HfW2O8 (space group P213) was studied in r²SCAN+rVV10, where its density-of-states mass of the electrons equals 11.09 mₑ, its density-of-states mass of the holes equals 11.10 mₑ, its electrons' least distance to the next band, among the states near their edge equals 0.00 eV, its electron mass in the lightest direction equals 3.78 mₑ, its electron mass in the heaviest direction equals 3.78 mₑ and its distance from the electrons' edge to the other spin's equals 0.00 eV.
beta-calcium tetraborate was studied in a calculation of effective masses (r²SCAN on HSE06's structure, without spin-orbit coupling), where its density-of-states mass of the electrons equals 2.21 mₑ, its density-of-states mass of the holes equals 7.64 mₑ, its mean hole mass equals 4.23 mₑ, its electrons' least distance to the next band, among the states near their edge equals 0.23 eV, its electron mass in the lightest direction equals 1.52 mₑ and its electron mass in the heaviest direction equals 4.22 mₑ.
Within r²SCAN+rVV10, cesium hexafluorosilicate (Cs2SiF6) (space group Fm-3m) is found to have a density-of-states mass of the electrons of 0.52 mₑ, an electrons' least distance to the next band, among the states near their edge of 1.23 eV, an electron mass in the lightest direction of 0.53 mₑ, an electron mass in the heaviest direction of 0.53 mₑ, a distance from the electrons' edge to the other spin's of 0.00 eV and an electrons' distance to the next band at their edge of 1.30 eV.
Cd2ZnS3 (space group Imm2) was studied in r²SCAN+rVV10, without spin-orbit coupling, at 300 K, where its density-of-states mass of the electrons equals 0.17 mₑ and its density-of-states mass of the holes equals 1.17 mₑ.
Within r²SCAN+rVV10, Tl2PbMo2O8 (space group R-3m) is found to have a density-of-states mass of the electrons of 5.56 mₑ, a density-of-states mass of the holes of 5.01 mₑ, an electrons' least distance to the next band, among the states near their edge of 0.00 eV, an electron mass in the lightest direction of 1.35 mₑ, an electron mass in the heaviest direction of 38.58 mₑ and a distance from the electrons' edge to the other spin's of 0.00 eV.
Cu2HgSiS4 (space group Pmn21) was studied in r²SCAN+rVV10, where its density-of-states mass of the electrons equals 0.22 mₑ, its density-of-states mass of the holes equals 1.47 mₑ, its electrons' least distance to the next band, among the states near their edge equals 0.50 eV, its electron mass in the lightest direction equals 0.18 mₑ, its electron mass in the heaviest direction equals 0.34 mₑ and its distance from the electrons' edge to the other spin's equals 0.00 eV.
wurtzite-stannite copper zinc germanium sulfide (space group Pmn21) was studied in a calculation of effective masses (r²SCAN on HSE06+D3's structure, without spin-orbit coupling), where its density-of-states mass of the electrons equals 0.22 mₑ, its density-of-states mass of the holes equals 1.13 mₑ, its mean hole mass equals 0.89 mₑ, its electrons' least distance to the next band, among the states near their edge equals 0.36 eV, its electron mass in the lightest direction equals 0.21 mₑ and its electron mass in the heaviest direction equals 0.28 mₑ.
Within r²SCAN, BaCu2GeS4 (space group P3121) is found to have a density-of-states mass of the electrons of 0.29 mₑ, a density-of-states mass of the holes of 1.52 mₑ, an electrons' least distance to the next band, among the states near their edge of 0.51 eV, an electron mass in the lightest direction of 0.30 mₑ, an electron mass in the heaviest direction of 0.31 mₑ and a distance from the electrons' edge to the other spin's of 0.00 eV.